Simulation summary

Within r2SCAN, Rb4Sc14Se14S7 (C2/m) is found to have a ΔEf of -1.98 eV per atom. Within r2SCAN+rVV10, EuMg8Hg23Te32 (P-42m) is found to have an atomic volume of 34.8 Å^3/atom. The (001) surface of Pd2Al5 (I4/mmm) was studied in PBEsol, where its WF equals 4.53 eV. Within HSE06, SrCa2WO6 (R3) (remark: without LO-TO splitting) is found to have a highest phonon wavenumber at q = 0 (without LO–TO splitting) of 837 cm-1.